Calculated properties

According to r2SCAN+rVV10, the etch step *CuI + *I → CuI2(g) (the Cu is an adatom, and takes I from the terrace) on Cu(100) at a terrace loading of 1.0 I/nm² (1.01 nm² slab cell) has a Bader charge of the reacting I atom at the transition state of -0.36 e.